Calculated properties

* Sr2Ca2Mg [I4/mmm]: PBEsol B0 17 GPa
* Ba₂OSnSr [P4/mmm, no. 123]: LDA B0 49 GPa
* MgPdAu6 [Fmmm]: PET-OMAD-S (machine-learned potential) B0 152 GPa
* BeHg2S3 [Cmc21]: r2SCAN B0 70 GPa
* Al₂SSe₂ [P1, no. 1]: PET-MAD-S 1.6 (machine-learned potential) B0 34 GPa
* Po₃SSr₄ [Pm3̄m, no. 221]: HSE06 B0 34 GPa
* ordered YSc₂Al₁.₅In₀.₅N₅ [C2/m, no. 12]: SevenNet-0 (machine-learned potential) B0 196 GPa
* NbIr2Rh [P4/mmm]: HISS B0 351 GPa
* AlKTe₂ [C2/c, no. 15]: HSE06 B0 12 GPa
* MgYLuNi9 [R3m]: SevenNet-0 (machine-learned potential) B0 140 GPa
* Mg2SiO4 [P-3m1]: HSE06 B0 123 GPa [observed: Mg2SiO4 (forsterite, Pnma): bulk modulus 125 GPa (polycrystal, 298 K, adiabatic, ultrasonic interferometry)]
* Cs₂H₅N [Cm, no. 8]: BLYP+D3(BJ) (remark: doubtful: it relaxed to a cell whose proportions differ from the given one's by over 8%) B0 11 GPa
* NiRuSb₂Ti₂ [I4̄2d, no. 122]: SevenNet-l3i5 (machine-learned potential) B0 129 GPa
* CuHf₆Te₂ [P6̄2m, no. 189]: MACE-MPA-0 (machine-learned potential) B0 121 GPa
* AlBa₂BiO₆ [Fm3̄m, no. 225]: SevenNet-l3i5 (machine-learned potential) B0 125 GPa
* HfV2Ta6C6 [Immm]: PET-OMat-S (machine-learned potential) B0 232 GPa
* Ga₂LaY [P4/mmm, no. 123]: PBEsol B0 65 GPa
* IrPTi [P6̄2m, no. 189]: PBEsol B0 245 GPa
* AsBa₃La₃P₂Se₃ [Cm, no. 8]: PBEsol B0 54 GPa
* Si₁₀VW₄ [Fmmm, no. 69]: PET-OMat-S (machine-learned potential) B0 206 GPa
* V16ON [Cmmm]: r2SCAN B0 213 GPa
* Mg4ZnCd3S8 [P1]: PET-OMat-S (machine-learned potential) B0 55 GPa
* FeMnNi₃Pd₂Pt [Pm, no. 6]: MACE-MPA-0 (machine-learned potential) B0 169 GPa
* Mn₂O₆Ti [P3̄1m, no. 162]: MACE-MPA-0 (machine-learned potential) (remark: not the ground state) B0 188 GPa
* Zr2Ta3C5 [R-3m]: PET-OMAD-S (machine-learned potential) B0 268 GPa
* Rh2In3 [P-3m1]: PET-OMAD-S (machine-learned potential) B0 123 GPa
* BaCaZn [P4/mmm]: HSE06 B0 18 GPa
* Br₃KSn [Cmcm, no. 63]: PET-OMAD-S (machine-learned potential) B0 19 GPa
* FeCoNi5Pt [Immm]: r2SCAN B0 215 GPa
* AsBaBiCu [P4/nmm, no. 129]: SevenNet-0 (machine-learned potential) B0 31 GPa
* C₄Hf₃Si₂W₃ [P3m1, no. 156]: PBEsol B0 238 GPa
* Cu3NiAl6 [Amm2]: EAM (force field) (remark: doubtful: it relaxed to a cell whose proportions differ from the given one's by over 8%) B0 100 GPa